Calculated properties

* a-InGaZnO<sub>4</sub> (cooling rate 3 K/ps), O atom (bonded to 1 In and 3 Zn at 1.98 to 2.14 Å), undefected host, quenched structure no. 1: r2SCAN with semicore states (remark: such values missed their lab check; a learned potential made the glass) ¹⁷O QCC (C_Q) -1.53 MHz